skippenite (Bi2Se2Te), platinum on the bismuth site, 1/14 substitution
functional: r²SCAN
remark: doubtful: it includes the strain energy of another functional's geometry
substitution energy: 1.20 eV

V5Se4 [I4/m], (101) surface, 12.3 Å film
functional: OFR2
remark: doubtful: it includes the strain energy of another functional's geometry
surface energy: 1.33 J/m²

Hf2 Pd9 Zr1 [P4/mmm, No. 123], neutral interstitial hydrogen, 24 atoms per supercell, pure elements as reference
functional: HSE06
remark: doubtful: it includes the strain energy of another functional's geometry
formation energy: 0.67 eV

In4 Rh3 [R-3m, No. 166], (0001) facet, 14.5 Å slab
functional: GGA-PBEsol
density of states within about 0.2 eV of the Fermi level: 0.485 states/eV per atom

Ba4Ru4As3P [I4mm]
functional: GGA-PBEsol
volume: 27.3 Å³ per atom

Co5 Ni3 Pd4 [Cm, No. 8], neutral vacancy on the cobalt sublattice (next to 4 Co, 3 Ni and 4 Pd), 36 atoms per supercell, pure elements as reference
functional: GGA-PBEsol
formation energy: 1.49 eV

In1 Si1 Te3, 2D sheet
functional: SCAN+rVV10
electron affinity: 4.44 eV

K2NaI3 [Immm], neutral Na vacancy, 30-atom cell
functional: HSE06
remark: doubtful
net spin moment of the cell: 1 μB

Fe1 Ni1 Pt2 [P4/mmm, No. 123], vanadium on the platinum site, 1/16 substitution
functional: vdW-DF2
remark: doubtful
density of states within about 0.4 eV of the Fermi level: 1.031 states/eV per atom
spin polarisation near the Fermi level: -44.77 %
net spin moment of the cell: 31.19 μB
largest spin moment on one atom: 2.891 μB

Cd1 Mg1 Se4 Zn2 [Cm, No. 8], (010) facet, 8.2 Å slab
functional: HISS
electron affinity: 3.53 eV

plutonium telluride (PuTe) [Fm-3m, No. 225]
functional: GGA-PBEsol
density of states within about 0.2 eV of the Fermi level: 4.008 states/eV per atom
mean Fermi velocity: 0.639 10⁵ m/s
spin polarisation near the Fermi level: 94.25 %
largest spin moment on one atom: 5.233 μB

Co7 Ir1 Si8 [R3, No. 146], iron on the cobalt site (site 3 of 3), 1/14 substitution
functional: HSE06
remark: doubtful: it includes the strain energy of another functional's geometry
substitution energy: 1.07 eV

CuIn3 [P21/m]
functional: HSEsol
density of states within about 0.2 eV of the Fermi level: 0.320 states/eV per atom

Ir5 Ru4 V4 [I4/m, No. 87], (100) facet, 14.5 Å slab
functional: HSE06
remark: doubtful: it includes the strain energy of another functional's geometry
surface energy: 3.47 J/m²

Ag3 Ga2 Sr1 [P-1, No. 2], neutral gallium-on-strontium antisite, 24 atoms per supercell, pure elements as reference
functional: r²SCAN
formation energy: 2.83 eV

Cl4 Na1 O1 Ta1, neutral vacancy on the sodium sublattice in a sheet, cell size N_atoms = 28
functional: HSE06
calculated widest gap near the Fermi level: 3.816 eV
calculated gap between filled and empty levels: 0.000 eV
net spin moment of the cell: 1 μB
largest spin moment on one atom: 0.073 μB